Calculated properties

VHf2NbC4 (space group P-1), Cl substituting for C (next to 3 Hf, 1 Nb and 2 V), 1 in 16
functional: MGGAC
electronic DOS in a window of about ±0.4 eV centered on the Fermi energy: 0.286 states/eV per atom

Ni1 Ti2 (space group No. 140), neutral interstitial N atom, periodic cell with 24 atoms
functional: r2SCAN+rVV10
electronic DOS in a window of about ±0.4 eV centered on the Fermi energy: 1.218 states/eV per atom

Hf4SiP (space group P4/mcc), Ta substituting for Hf, 1 in 16
functional: optB86b-vdW
remark: doubtful: it includes the strain energy of another functional's geometry
ΔE_sub: 0.54 eV

C1 Si11 (space group No. 156), As at the Si position (site 4 of 11), x_As = 2.27%
functional: GFN1-xTB (tight binding)
electronic DOS in a window of about ±0.4 eV centered on the Fermi energy: 0.237 states/eV per atom

Cu1 Mg1 P1 (space group No. 186), (101̄0) face, film 10.2 angstroms in thickness
functional: r2SCAN meta-GGA
surface energy per unit area: 1.04 J/m²

Hf1 S1 Te7 Zr3 (space group No. 156), neutral Zr monovacancy (site 2 of 3), periodic cell with 48 atoms
functional: optPBE-vdW
electronic DOS in a window of about ±0.4 eV centered on the Fermi energy: 0.376 states/eV per atom

In2 O5 Sr2 (space group No. 12), (100) face, film 9.6 angstroms in thickness
functional: HSEsol
calculated electronic band gap: 2.54 eV

Ba6ZrO8 (space group I4/mmm), Sr substituting for Ba, 1 in 12
functional: r2SCAN meta-GGA
lattice parameter a: 7.583 Å
cell length c: 10.73 Å
mean dopant–neighbour distance over the 6 closest atoms: 2.633 Å
ΔV/V (per-atom volumes): -1.312 %

Ge3 Si2 Sn1 (space group No. 12), (110) face, hydrogen-terminated film, 7.9 Å thick
functional: SCAN+rVV10
VBM depth below vacuum: 4.68 eV

In1 Ni2 O6 Ta1 (space group No. 146)
functional: r2SCAN meta-GGA
max. atomic spin moment ms: 1.637 Bohr magnetons

SrMgAlSn2 (space group I-4m2), Bi substituting for Sn, 1 in 10
functional: rev-vdW-DF2
electronic DOS in a window of about ±0.4 eV centered on the Fermi energy: 0.354 states/eV per atom

In4P2AsSb (space group P3m1), (11-20) surface, 4.3 Å film
functional: r2SCAN+SOC
remark: doubtful: it includes the strain energy of another functional's geometry
surface energy per unit area: 0.42 J/m²

Sn1 Ti3 (space group No. 63), (010) face, film 15.6 angstroms in thickness
functional: HSE06 hybrid DFT
calculated electronic band gap: 0.00 eV

H2Cu3O2F4 (space group P21/c), neutral O vacancy, 44-atom cell
functional: r2SCAN meta-GGA
remark: not the ground state
net μ_spin per cell: 10 Bohr magnetons
max. atomic spin moment ms: 0.743 Bohr magnetons

Cu3 Zr1 (space group No. 194), (0001) face, film 8.4 angstroms in thickness
functional: optB88-vdW
calculated electronic band gap: 0.00 eV

Bi1 Ga1 In6 (space group No. 123)
functional: HSE06 hybrid DFT
electronic DOS in a window of about ±0.4 eV centered on the Fermi energy: 0.410 states/eV per atom

Cd5 S6 Te2 Zn3 (space group No. 160)
functional: HSE06 hybrid DFT
calculated widest gap in the density of states around EF: 0.310 eV
calculated occupied-unoccupied gap: 0.310 eV

AgCu5 (space group Amm2), (010) surface, 6.6 Å film
functional: DFT (PBEsol)
surface energy per unit area: 1.62 J/m²

Cr1 Mn3 Mo2 (space group No. 166), vanadium at the Cr position, 1-in-4 replacement
functional: DFT (PBEsol)
electronic DOS in a window of about ±0.4 eV centered on the Fermi energy: 1.346 states/eV per atom

Ag1 Au1 Pd2 Zn1 (space group No. 63)
functional: DFT (PBEsol)
electronic DOS in a window of about ±0.4 eV centered on the Fermi energy: 0.272 states/eV per atom
G_VRH: 49.40 GPa
aggregate Young's modulus Y (VRH): 134.6 GPa
highest Γ-point phonon frequency of the simulation cell: 228.2 cm⁻¹
formation energy referenced to the I4/mmm phases of Pd₂Au₂Zn and Pd₂Ag₂Zn: -16.27 meV/atom
Poisson's ratio (Voigt–Reuss–Hill average): 0.362

Mg3 Pd4 Zr1 (space group No. 123), neutral Pd on the Mg site (8-fold site), 32-atom supercell, referenced to the pure elements
functional: PET-MAD-S 1.6 (machine-learned potential)
defect formation enthalpy ΔHf: 0.83 eV

Fe1 S1 Se1 (space group No. 14), (010) face, film 5.5 angstroms in thickness
functional: DFT (PBEsol)
surface energy per unit area: 1.32 J/m²

Ba8Mg2InSn (space group I4/mmm)
functional: N12
electronic DOS in a window of about ±0.4 eV centered on the Fermi energy: 1.030 states/eV per atom
formation energy referenced to the P4/mmm phases of Ba₄MgIn and Ba₄MgSn: -2.718 meV/atom

Ca3 Ga2 O6 (space group No. 139), (101) face, film 11.1 angstroms in thickness
functional: DFT (PBEsol)
conduction band minimum below the vacuum level: 3.42 eV